DFT results

crystal	symmetry	system	functional	remark	result	expt.
AlCu	P-6m2	-	DFT-PBE	-	ΔHf -0.13 eV per atom	AlCu (C2/m): formation enthalpy -9.5 kcal/mol (298 K)
SrCo2	#227	-	DFT-PBEsol	-	electronic DOS in a window of about ±0.2 eV centered on the Fermi energy 1.544 states/eV per atom; spin polarization P close to the Fermi level -69.27 %; Voigt–Reuss–Hill shear modulus 15.77 GPa; E_VRH 44.43 GPa; c11 96.94 GPa; c12 72.95 GPa	-
HfZrTi2O8	#38	-	SCAN	-	calculated lowest direct bandgap 2.783 eV	-
ordered Zr0.5Ti0.5O2	#65	+2.25% strain applied along the [010] axis	PET-OMAD-S (machine-learned potential)	-	strain energy Es 6.634 meV atom⁻¹; applied uniaxial stress (σ > 0 for tension) 8.012 GPa	-
zinc gallium telluride	#39	-	DFT-PBEsol	doubtful: it includes the strain energy of another functional's geometry	total energy with respect to the I-4-ordered phase 7.992 meV atom⁻¹	-
In3AsSb2	I-4m2	+1.5% biaxial strain in the (001) plane	PET-MAD-S 1.6 (machine-learned potential)	-	V/N 33.1 Å³ per atom	-
Ga6AlSb7	#44	at p = 6 GPa	LAK	-	V/N 27.8 Å³ per atom	-
CdCl2-type cobalt dichloride	-	-0.8% strain applied along the [11-20] axis	rVV10	-	total magnetic moment per atom 1.00 Bohr magnetons per atom	-
ordered Ga0.25Al0.75As	#115	-	DFT-PBE	without LO-TO splitting	highest Γ-point phonon frequency 376 cm^-1	-
ordered Mg3Sb1.5As0.5	#166	at p = 4 GPa	HSE06@PBE	-	calculated lowest direct bandgap 0.810 eV	-
wurtzite cadmium(II) selenide	-	(0001)-plane biaxial strain: +1.5%	DFT-PBE	-	strain energy Es 3.182 meV atom⁻¹; mean in-plane stress (negative in compression) 1.121 GPa	-
Zn4S3O	#8	+2.4% (010) biaxial strain, out-of-plane dimension fixed	PBE+D3(BJ)	-	average electron effective mass 0.15 m_0	-
AgLi3H8N4	I-4	-	DFT-PBEsol	-	a 4.875 angstrom; length of lattice vector c 11.10 angstrom; D_calc 2.427 g/cm3; mean nearest-neighbour distance 1.309 angstrom	-
magnesium germanium nitride	#160	-	DFT-PBEsol	-	bulk modulus B 140 GPa	-
KLiTa2O6	#160	-	DFT-PBE	-	ΔHf -2.28 eV per atom	-
SSeI4	#65	at p = 0.5 GPa	rev-vdW-DF2	-	V/N 37.4 Å³ per atom	-